InMoO3 (R3c) by HSEsol → total magnetic moment per atom 0.00 μB/atom
Cu10In4Ga5AlS20 (I-4), carriers: electrons by hybrid DFT (HSE06) → minimum vertical separation between the two lowest conduction bands near the CBM (HSE06, up to 5 eV) 1.25 eV
Be2GaAl5Si2N10 (P21) by DFT (r2SCAN) → average volume per atom 9.7 Å³ per atom
AuAlWO6 (P2/c) by DFT (r2SCAN) → calculated density 7.27 g/cm³, energy above the lowest-energy combination of other phases 71 meV/atom, cohesive energy per atom 5.47 eV/atom
CuMgMnPtSe4 (P-4m2) by r2SCAN+rVV10 → total magnetic moment per atom 0.00 μB/atom
AuCs (Fm-3m), (100) face by DFT (r2SCAN) → ionization energy 4.71 eV; vs experimental value: AuCs (Pm-3m): ionisation energy = 4 eV (photoemission threshold)
Mn2V5Zn3 (Pmm2) by DFT (r2SCAN) → average volume per atom 13.5 Å³ per atom
As4Tc (C2/c), (110) face by DFT (r2SCAN) (remark: may be polar) → γ_surf 0.96 J/m²
Na3HgBiO (Cmcm) by DFT (r2SCAN) → G-modulus 11 GPa, elastic modulus (E) 30 GPa
SrFeMoO4 (Pmc21) by r2SCAN+U → formation enthalpy -2.23 eV/atom
Bi2ZnTiO6 (P312) by r2SCAN+D4 → calculated density 7.56 g/cm³, energy above the lowest-energy combination of other phases 164 meV/atom
F6GeRb2 (I-42m) by DD-RSH-CAM with spin-orbit coupling → calculated difference between the lowest direct and fundamental band gaps (E_dir − Eg) in DD-RSH-CAM 0.00 eV
LuMgTiH7 (P3m1) by r2SCAN+rVV10 → total magnetic moment per atom 0.00 μB/atom
NO4RuW (C2/m) by r2SCAN+rVV10 → calculated minimum vertical gap between the valence and conduction bands 0.84 eV
AuMgO3Y (P63mc) by DFT (r2SCAN) → calculated density 6.72 g/cm³, energy above the lowest-energy combination of other phases 81 meV/atom, cohesive energy per atom 5.54 eV/atom
MoO4Ta (Cmmm) by DFT (r2SCAN) → maximum local magnetic moment 1.57 Bohr magnetons, saturation magnetic polarisation Js 0.00 T, E(lowest non-FM order) − E(FM) -146 meV per magnetic atom
B2Fe3Gd (P6/mmm), (10-11) face by DFT (r2SCAN) → γ_surf 2.03 J/m²
RhPdCu2 (Fm-3m) by DFT (r2SCAN) → average energy of the filled Cu d states -2.48 eV
CdGeMnO4 (Pnma) by r2SCAN+U+rVV10 → formation enthalpy -1.81 eV/atom
Cl6K4Mn (R-3c), (10-11) face by r2SCAN+U+rVV10 → γ_surf 0.35 J/m²
Cu2Mo2Te5 (R-3) by r2SCAN+rVV10 → average volume per atom 26.6 Å³ per atom
NiS5TiY (P3) by r2SCAN+rVV10 → average volume per atom 20.1 Å³ per atom
C2Mn7Ti10 (I4/mmm) by DFT (r2SCAN) (remark: the magnetic order is undecided) → maximum local magnetic moment 2.82 Bohr magnetons, saturation magnetic polarisation Js 0.00 T, absolute spin polarisation at the Fermi level 0.00 %, E(lowest non-FM order) − E(FM) 0.0 meV per magnetic atom
CoMg2Se3 (Imm2) by r2SCAN+rVV10 → average volume per atom 24.5 Å³ per atom